Simulation summary

According to DFT (PBEsol), YSc<sub>3</sub>InN<sub>5</sub> in Cmmm, No. 65 has an energy relative to the I4mm order of 6.484 meV/atom.

At the PET-OMAD-S (machine-learned potential) level, PZT 50/50 (Pb<sub>2</sub>ZrTiO<sub>6</sub>) in P4mm, No. 99 (P4mm order with 67% unlike pairs) shows an energy relative to the I4mm order of -7.008 meV/atom.